With rev-vdW-DF2, we obtain for CC(O)CHCO adsorbed on Co(0001) a d(C_ads–Co_surf), shortest of 1.81 Å, a d(O_ads–Co_surf), shortest of 1.95 Å, a max. C-C bond length (adsorbate) of 1.48 Å, a d(C–O) in the adsorbate of 1.28 Å and a d(C–H) in the adsorbate of 1.09 Å.
With rev-vdW-DF2, we obtain for CH3N(C)CHCH on the mixed aluminum/cobalt-terminated CoAl (110) surface (remark: the program warned about an electronic state) a d(C_ads–Co_surf), shortest of 1.83 Å, a d(C_ads–Al_surf), shortest of 2.39 Å, a d(H_ads–Co_surf), shortest of 1.73 Å, a longest C-N bond length in the adsorbate of 1.46 Å, an intra-adsorbate C–C bond length of 1.38 Å and a d(C–H) in the adsorbate of 1.18 Å.